formula & space group & system & theory & remark & isotropic ²⁹Si hyperfine coupling a [MHz] & axial ²⁹Si hyperfine coupling b (A∥ = a + 2b) [MHz] \\
\hline
Si2N2O & Cmc21 & Al on Si's site next to a vacancy of N, charge -1, spin 1/2, about C1 symmetry, nucleus: Si with 1 O at 1.63 Å and 3 N at 1.70 to 1.72 Å, 5.81 Å from the atom with the most spin & PBEsol on HSE06 geometries & the isotropic part lacks core polarization & -26.8 & -2.05 \\
diamond cubic Si & Fd-3m & interstitial Cr, charge +1, spin 5/2, about Td symmetry, nucleus: Si with 4 Si at 2.35 to 2.36 Å, 5.95 Å from the atom with the most spin, mean of 12 alike & DD-PBE0 on HSE06 geometries & the isotropic part lacks core polarization & -1.45 & -0.17 \\
4H-SiC & - & F_C defect, 4H polytype, charge 0, spin 1/2, on the quasi-cubic site of C, about Cs symmetry, nucleus: Si with 3 C at 1.83 to 1.85 Å, with the most spin & DD-PBE0 on HSE06 geometries & the isotropic part lacks core polarization & -99.2 & -52.4 \\
alpha-quartz SiO2 & P3221 & Os on Si's site, charge +1, spin 1/2, about C2 symmetry, nucleus: Si with 4 O at 1.59 to 1.67 Å, 3.18 Å from the atom with the most spin, mean of 2 alike & r2SCAN on HSE06 geometries & the isotropic part lacks core polarization & -0.72 & -0.64 \\
beta-Si₃N₄ & P6₃/m & Auᵢ defect, charge 0, spin 1/2, about C3h symmetry, nucleus: Si with 4 N at 1.72 to 1.75 Å, 3.09 Å from the atom with the most spin, mean of 6 alike & HSE06 hybrid DFT & the isotropic part lacks core polarization & -0.82 & -0.55 \\
zincblende SiGe & - & Hᵢ-P_Si complex, an ordered alloy, charge +1, spin 1/2, about C3v symmetry, nucleus: Si with 4 Ge at 2.36 to 2.40 Å, 2.36 Å from the atom with the most spin, mean of 3 alike & DD-PBE0 on HSE06 geometries & this charge is never the stable one; the isotropic part lacks core polarization & 8.53 & -1.21 \\
zircon-type HfSiO₄ & - & Hᵢ-Hᵢ complex, charge -1, spin 1/2, about C2 symmetry, nucleus: Si with 4 O at 1.63 to 1.64 Å, 2.22 Å from the atom with the most spin, mean of 2 alike & HSE06 hybrid DFT & this charge is never the stable one; the isotropic part lacks core polarization & 8.04 & -0.93 \\